[r2SCAN + T-matrix] β-gallia, erbium dopant on a gallium site, octahedral Ga site, neutral (remark: not checked against measurements): lowest resonant phonon-scattering frequency, sharp or broad, from the scattering phase shifts = 2.0 THz